α-MoO3 [Pnma] (+2% uniaxial strain along [100], other dimensions held) was studied in rev-vdW-DF2, where its strain energy per atom equals 0.025 meV per atom and its stress along the uniaxial loading direction (positive for tension) equals 0.513 GPa.
Ca4SnPbO8 [P2/m, monoclinic] (-3% biaxial strain parallel to (100), zero out-of-plane strain) was studied in GGA-PBE, where its strain energy per atom equals 22.99 meV per atom and its half-trace of the in-plane stress tensor (compression negative) equals -9.037 GPa.
Ga2Al3BAs6 [P3m1, trigonal] (applied [11-20]–[1-100] shear of +1.5%) was studied in GFN1-xTB (tight binding), where its strain energy per atom equals 0.399 meV per atom and its shear stress σs equals 0.427 GPa.
Within MACE-MPA-0 (machine-learned potential), GdCo4B4 [P42/nmc, tetragonal] (+2.4% [110] uniaxial strain, lateral dimensions fixed) is found to have a strain energy per atom of 6.841 meV per atom and a stress along the uniaxial loading direction (positive for tension) of 9.249 GPa.